First-principles data

[r²SCAN+U] orthorhombic potassium nickel oxide (K₂NiO₃) in Cmcm, no. 63: calculated smallest direct gap = 0.53 eV
[PBE] monoclinic cesium vanadium selenide (Cs₃VSe₄) in P2₁/m, no. 11: calculated smallest direct gap = 1.43 eV
[HSE06] monoclinic Li₃H(NH₂)₂ in C2, no. 5: calculated smallest direct gap = 5.69 eV, mass density = 1.06 g/cm³, formation energy with respect to competing phases = 48 meV atom⁻¹
[HSE06] cubic rubidium protactinium oxide (RbPaO₃) in Pm3̄m, no. 221: calculated smallest direct gap = 5.23 eV
[HSE06] tetragonal rubidium aluminum fluoride (Rb₂AlF₅) in P4/mmm, no. 123: calculated smallest direct gap = 8.49 eV
[HSE06] K2Sc2GeSe5 in R3m: calculated smallest direct gap = 2.47 eV
[r2SCAN] orthorhombic Co₂TeO₆ in P2₁2₁2, no. 18: calculated smallest direct gap = 0.31 eV
[r2SCAN] trigonal rubidium chromium fluoride (RbCrF₃) in P3₁21, no. 152: calculated smallest direct gap = 0.98 eV
[HSE06] orthorhombic CsAlSeI₂ in Immm, no. 71: calculated smallest direct gap = 3.91 eV
[HSE06] cubic cesium thallium bismuth bromide (Cs₂TlBiBr₆) in Fm3̄m, no. 225: calculated smallest direct gap = 2.12 eV
[r2SCAN] tetragonal lithium copper gallium phosphide (Li₂CuGaP₂) in I4̄2d, no. 122: calculated smallest direct gap = 1.14 eV
[PBE] orthorhombic cesium potassium sodium antimonide (Cs₃K₂NaSb₂) in Pmn2₁, no. 31: calculated smallest direct gap = 0.36 eV